DFT results

When the KZnP(11-20) surface (No. 187) (8.1 Å slab) is calculated with DFT (LDA), the surface energy is 0.81 J/m2.
We ran BEEF-vdW on neutral antisite Y on the Ca sublattice (Y_{Ca}) (8-fold site) in Ca3YPt4 (No. 139) (32-atom host supercell, chemical potentials taken from the elemental phases) (remark: doubtful: it includes the strain energy of another functional's geometry) and found that its formation energy is -0.87 eV.
When a neutral vanadium vacancy (Vac_{V}) in K2BaMnV2O8 (No. 164) (28-atom host supercell, chemical potentials taken from the elemental phases) is calculated with DFT-PBEsol, the formation energy is 7.09 eV.
When the BeTlBr3(001) surface (No. 12) (5.4 Å slab) is calculated with PET-MAD-S 1.6 (machine-learned potential), the surface energy is 0.05 J/m2.
We ran DFT-PBEsol on Bi at the Ge position (Bi_{Ge}) (site 3 of 4) in W5Ge4Si6 (No. 107) (x_Bi = 12.5%) and found that its lattice constant a is 3.262 Å, its lattice constant c is 40.53 Å, its mean distance from the doped site to its 10 nearest neighbours is 2.818 Å and its change in volume per atom is 2.866 %.
When Hg at the Cd position (Hg_{Cd}) in Mg3CdO4 (No. 31) (1 of 4 replaced) is calculated with DFT-HSE06, the computed widest gap near the Fermi level is 3.252 eV and the computed gap between filled and empty levels is 3.252 eV.
When the SrTl3(111) surface (No. 221) (14.1 Å slab) is calculated with DFT-PBEsol, the work function is 3.31 eV.
When CeY2Cd9 (Immm) is calculated with DFT-PBEsol, the mean distance from Y to its 8 nearest neighbours is 3.046 Å.
When Al at the As position (Al_{As}) in a sheet of SnAs (1 of 18 replaced) is calculated with DFT-HSE06, the computed widest gap near the Fermi level is 1.412 eV and the computed gap between filled and empty levels is 1.412 eV.
When Ir substituting for Ti in BaTiO3 (Amm2) (1 in 6) is calculated with MACE-MPA-0+D3(BJ) (machine-learned potential), the substitution energy is 7.65 eV.
When a neutral Se vacancy (V_{Se}) (next to 2 Cd and 2 Zn) in Cd3ZnSSe3 (No. 38) (periodic cell with 32 atoms) is calculated with r2SCAN+D3(BJ)-ATM, the computed widest gap near the Fermi level is 1.436 eV and the computed gap between filled and empty levels is 1.436 eV.
When MgMnTe2 (No. 115) is calculated with CAM-B3LYP (remark: not the ground state), the computed band gap is 4.78 eV.